[HSE06] trigonal Cd₄Zn₂Se₃Te₃ (No. 156), Hg_Cd (site 4 of 4), 1 of 12 replaced: calculated widest DOS gap near the Fermi level EF = 1.029 eV, calculated HOMO-LUMO energy gap ΔEHL = 1.029 eV
[HSE12s] rhombohedral Ni₂AgSn₄ (0001) surface (No. 166), 8.8 Å thin film: electronic DOS in a window of about ±0.2 eV centered on the Fermi energy = 0.563 states/eV per atom
[PBEsol+DMFT] NbPtSi (Pnma), (010) surface, 3.8 Å film: calculated bandgap = 0.00 eV
[r2SCAN+rVV10] orthorhombic GeO (No. 31), isolated sheet, layer count 2: mean nearest-neighbor separation = 1.925 angstrom, vertical distance between the top and bottom atoms = 6.906 angstrom, avg. interlayer spacing = 4.716 angstrom
[r²SCAN] cubic Rb₂MgMnF₆ (No. 225), V_Mg[0], 40-atom simulation cell: mean outward relaxation of the nearest neighbours around the defect = 0.286 angstrom, largest displacement magnitude among host-lattice atoms = 0.286 angstrom
[MACE-MPA-0 (machine-learned potential)] IrCo2Al (P4/mmm) (remark: doubtful: it relaxed to a cell whose proportions differ from the given one's by over 8%): VRH shear modulus G = 89.29 GPa, polycrystalline Young's modulus (Hill) = 231.9 GPa, C11 = 330.9 GPa, C12 = 95.80 GPa, C13 = 173.3 GPa, C33 = 201.8 GPa
[LDA] hexagonal BaAuP (No. 194), Sn_P, 25% Sn doping: electronic DOS in a window of about ±0.4 eV centered on the Fermi energy = 0.278 states/eV per atom
[r²SCAN] Ti3Ir2NiInAl2 (Amm2), neutral Ti vacancy (site 2 of 2), 27-atom cell: electronic DOS in a window of about ±0.4 eV centered on the Fermi energy = 0.544 states/eV per atom
[optPBE-vdW] La4Lu2IrTe2 (Amm2) (remark: doubtful: the cell and its end members may not have kept one structure): mixing enthalpy with respect to P6̄2m La₆IrTe₂ and P6̄2m Lu₆IrTe₂ = 118.5 meV per atom
[r²SCAN] orthorhombic Au₆Ag₅Ge (001) surface (No. 71), 6.1 Å thin film: mean nearest-neighbor separation = 2.839 angstrom, vertical distance between the film's topmost and bottommost nuclei = 4.426 angstrom, closest atom–atom distance = 2.787 angstrom
[HSE06] trigonal ScCoZn (No. 157), Pt_Co (next to 6 Sc and 3 Zn), 1 of 9 replaced: electronic DOS in a window of about ±0.4 eV centered on the Fermi energy = 0.543 states/eV per atom
[MACE-MPA-0 (machine-learned potential)] rhombohedral SnGeSeTe (112̄0) surface (No. 160), 6.3 Å thin film: specific surface energy = 0.34 J/m²